LDA gives MgIrSb (magnesium iridium antimonide) (space group F-43m) (remark: without LO-TO splitting) a maximum zone-center phonon frequency (no LO-TO splitting) of 264 cm^-1. EAM (force field) gives Mg2Pd2Al (space group Immm) (+1% uniaxial strain along [001]) (remark: doubtful: it relaxed to a cell whose proportions differ from the given one's by over 8%; without LO-TO splitting) a maximum zone-center phonon frequency (no LO-TO splitting) of 303 cm^-1.